Simulation summary

Calculations on amorphous Cu62Y38 with DFT (r2SCAN) (remark: a learned potential made the glass) yield a gravimetric density of 6.384 g/cm^3, a mean coordination of 11.5, an avg. bond length of 2.956 Å and an energy of formation of -0.165 eV atom⁻¹.

With r2SCAN+rVV10, we obtain for amorphous As12Se88 (remark: a learned potential made the glass) a gravimetric density of 4.247 g/cm^3, a Young's modulus E of 12.1 GPa, a mean coordination of 2.11, an avg. bond length of 2.381 Å and an energy of formation of 0.0611 eV atom⁻¹.